Simulation summary

Calculations on an O atom (neighbours Ga at 1.90 Å (which has 4 O), Zn at 2.03 Å (4 O), Zn at 2.05 Å (4 O), Zn at 2.08 Å (4 O)) in a-InGaZnO4 (low density, 5.53 g/cc) (pristine structure from quench run 3, 1 eV line broadening, absolute energy scale set by the measured peak of ZnO) with r2SCAN with a full core hole (remark: such values missed their lab check; a learned potential made the glass) yield an O K-edge absorption onset at a cross section of 0.25 Mb of 532.40 eV, a normalized first moment of the O K-edge XAS spectrum over 528–548 eV of 538.58 eV, an energy of the 1st of 2 peaks in the oxygen K-edge X-ray absorption spectrum of 533.8 eV and an E_peak (O K-edge XAS, 2nd of 2 peaks) of 539.5 eV.
Calculations on the etch reaction NiCl2(s) + 2 HCOOH(g) → Ni(HCOO)2(g) + 2 HCl(g) of solid NiCl2 (space group R-3m) with r2SCAN+rVV10 (remark: another spin state is close in energy) yield an overall reaction energy per atom removed of 2.95 eV.
With transition-state theory on ωB97M-V//r2SCAN+rVV10, we obtain for the reaction Mg(C5H5)2(g) + H* → MgC5H5* + C5H6(g) (exchange with a surface group; the molecule's C atom bonds to the surface group's H atom, and the rest of the molecule stays on the surface) at a surface P atom on H:GaP(001)-2×2 (every dimer bearing a single H, lateral cell area of 1.18 nm²) (remark: not checked against measurements) a log10 of the rate constant in s⁻¹ from the adsorbed state at 400 °C of 2.7, a log10 of the rate constant in s⁻¹ from the adsorbed state at 550 °C of 4.6 and a log10 of the rate constant in s⁻¹ from the adsorbed state at 700 °C of 5.9.
Calculations on Ag on Sn's site in rutile SnO2 (space group P42/mnm) with DD-RSH-CAM yield a FWHM at 300 K of the luminescence from electron capture by a centre of charge 0 of 0.69 eV.
With r2SCAN+rVV10, we obtain for Y,Ge-codoped polar orthorhombic (Pca2_1) Hf0.5Zr0.5O2 with Y on 6.25% and Ge on 3.12% of the cation sites and compensating vacancies on 1.56% of the O sites (zero stress, one Zr15Hf14Y2GeO63 special quasirandom structure (SQS)) a cell volume normalized per cation site of 33.79 Å3 and a mean polar off-site displacement of the anion sublattice from fluorite of 0.251 Å.
Calculations on Mo((CH3)3CN)2(CH3NCH2)(N(CH3)2) adsorbed on Mo(110) precovered with 24.0 B per nm² (1.75 nm² cell) with r2SCAN+rVV10//rev-vdW-DF2 (remark: the same calculation in rev-vdW-DF2 missed its lab check on clean surfaces; the search may have missed a lower arrangement of the layer) yield an E_f (vs. Mo(s), CH4(g), NH3(g), H2(g)) of 8.37 eV and a shift in adsorption energy vs. the clean surface (positive if weaker) of 1.80 eV.
Calculations on S substituting for N at the (111) coherent twin boundary in BN (space group F-43m, no. 216) (rotation twin, q = +1) with r2SCAN (remark: not checked against measurements) yield a dopant segregation energy at the site closest to the fault plane, taken from the side of the polar fault with the lower dopant energy, negative values meaning segregation is favored of -0.102 eV.
With r2SCAN, we obtain for O on N's site next to Si on N's site in β-Si3N4 (space group P63/m) (charge -2, C1 symmetry) a mean O–Si distance (defect O to 2 Si neighbours) of 1.634 Å and a total spin magnetic moment of 0 Bohr magnetons.
With rev-vdW-DF2, we obtain for a single N-for-Se substitution in a freestanding 2H-WSe2 monolayer strained in plane to εxx = εyy = −2% a q at EF = E_VBM + Eg/2 of -1 e.
Calculations on H bound to a monovacancy in Cu (space group Fm-3m, no. 225) (equilibrium vacancies, 1 bar H2, compound formation excluded) with r2SCAN+rVV10 on rescaled r2SCAN geometries (remark: not checked against measurements) yield a log₁₀ solubility of H (H/host atomic ratio) at 100 °C of -20.7, a log₁₀ solubility of H (H/host atomic ratio) at 400 °C of -12.6 and a log₁₀ solubility of H (H/host atomic ratio) at 800 °C of -8.8.
With ωB97M-V//ωB97X-D3(BJ), we obtain for the gas-phase ion-pair dissociation e⁻ + CoBr(CO)2 → Co(CO)2⁺ + Br⁻ + e⁻ (remark: not checked against measurements) a thermochemical reaction threshold ΔE(0 K) of 6.77 eV.
Calculations on a free-standing (001) film of 6 cation layers cut from polar orthorhombic (Pca21) HfO2 (polar axis c, 1×2 cell, with 2 × (OH⁻ added on the positive face and H⁺ added on the negative face), doped with 2 Lu for Hf and 1 O vacancy per 52 Å² cell, dopants in the outermost cation layer at the polarization's positive face) with PBEsol on r2SCAN+rVV10 geometries (remark: not checked against measurements; includes a lasting rearrangement of the host) yield a solution energy (taking up bixbyite Lu2O3 and giving off monoclinic HfO2) of -0.051 eV per Lu.